Calculated properties

formula & space group & system & functional & remark & result \\
\hline
Mn$_5$Pt & C2/m & - & DFT (PBEsol) & doubtful & D$_{calc}$ 11.07 g cm⁻³; mean distance to the closest neighbouring atom 2.465 angstrom; a 7.997 angstrom; unit-cell parameter b 3.603 angstrom; lattice constant c 5.114 angstrom; cell angle beta (conventional cell) 107.0 degrees \\
TiNb$_5$B$_3$ & R3 & - & r2SCAN meta-GGA & - & D$_{calc}$ 6.885 g cm⁻³; mean distance to the closest neighbouring atom 2.244 angstrom; a 5.503 angstrom; lattice constant c 15.03 angstrom; mean B-site bond distance (CN = 6) 2.251 angstrom \\
C$_{10}$H$_{16}$N$_2$O$_3$Te$_4$ & C2/c & - & r2SCAN+D3(BJ) & - & D$_{calc}$ 2.655 g cm⁻³; mean distance to the closest neighbouring atom 1.240 angstrom; a 26.77 angstrom; unit-cell parameter b 4.314 angstrom; lattice constant c 16.14 angstrom; cell angle beta (conventional cell) 104.0 degrees \\
Pt5Ni4Co & P4/mmm & - & DFT (PBEsol) & - & D$_{calc}$ 16.41 g cm⁻³; mean distance to the closest neighbouring atom 2.604 angstrom; a 2.673 angstrom; lattice constant c 17.97 angstrom; mean Co-site bond distance (CN = 12) 2.629 angstrom \\
Mn$_2$CoAl & F-43m & -0.75% biaxial strain in the (110) plane & r2SCAN meta-GGA & - & D$_{calc}$ 6.371 g cm⁻³; mean distance to the closest neighbouring atom 2.536 angstrom; shortest Al nearest-neighbour distance 2.534 angstrom; maximum first-shell Al–neighbour separation r$_{max}$ 2.566 angstrom; out-of-plane strain ε$_⊥$ for the (110) orientation 0.557 % \\
IrBr2I2 & Cmmm & - & r2SCAN+D3(BJ) & - & D$_{calc}$ 6.999 g cm⁻³; mean distance to the closest neighbouring atom 2.554 angstrom; a 8.242 angstrom; unit-cell parameter b 8.828 angstrom; lattice constant c 3.951 angstrom; mean Ir-site bond distance (CN = 6) 2.603 angstrom \\
ordered MnS$_{0.5}$Te$_{0.5}$ & Pmc2$_1$ & - & DFT (PBEsol) & - & D$_{calc}$ 4.410 g cm⁻³; mean distance to the closest neighbouring atom 2.471 angstrom; a 4.145 angstrom; unit-cell parameter b 7.219 angstrom; lattice constant c 6.783 angstrom; mean Mn-site bond distance (CN = 4) 2.553 angstrom \\
Li2Ge2Se3 & C2/m & - & DFT (PBEsol) & - & D$_{calc}$ 4.045 g cm⁻³; mean distance to the closest neighbouring atom 2.506 angstrom; unit-cell parameter b 4.066 angstrom; lattice constant c 6.706 angstrom; mean Ge-site bond distance (CN = 5) 2.778 angstrom \\